compound  symmetry  theory  result
βII-lithium orthovanadate  -  r²SCAN, static, by perturbation theory  static powder SHG coefficient 1.51 pm/V; static SHG coefficient d for parallel polarizations in the optimal direction 2.16 pm/V
RbLiMoO4  Pc  r²SCAN, static, by perturbation theory  static powder SHG coefficient 1.16 pm/V; static SHG coefficient d for parallel polarizations in the optimal direction 1.62 pm/V
orthorhombic Rb2TiNF3  Imm2, #44  r²SCAN, static, by perturbation theory  static powder SHG coefficient 8.09 pm/V; static SHG coefficient d for parallel polarizations in the optimal direction 14.60 pm/V
rhombohedral NbSCl  R3m, #160  PBE, static, by perturbation theory  static powder SHG coefficient 194.86 pm/V; maximum co-polarised NLO coefficient d in the static limit 294.31 pm/V